First-principles data

formula, system, theory, spin magnetic moment within the atom-centered spheres of the Si(CH3) at 8.43 fs into the trajectory [Bohr magnetons], spin magnetic moment within the atom-centered spheres of the Si(CH3) at 17.26 fs into the trajectory [Bohr magnetons], spin magnetic moment within the atom-centered spheres of the Si(CH3) at 29.26 fs into the trajectory [Bohr magnetons], spin magnetic moment within the atom-centered spheres of the Si(CH3) at 44.26 fs into the trajectory [Bohr magnetons], spin magnetic moment within the atom-centered spheres of the Si(CH3) at 65.26 fs into the trajectory [Bohr magnetons], spin magnetic moment within the atom-centered spheres of the Si(CH3) at 90.76 fs into the trajectory [Bohr magnetons]
"Si(111), with one CH3 on each top Si atom", "recoil ejection of Si(CH3) from the surface, single trajectory, recoil energy 8.971 eV, whole Si(CH3) group kicked along the outward surface normal, 3 Si–Si bonds to the surface, group's Si atom 2.30 Å below the topmost atom, 1.15 nm² cell, 0 K", r2SCAN molecular dynamics, 0.00, 0.00, 0.00, 0.38, 0.20, 0.27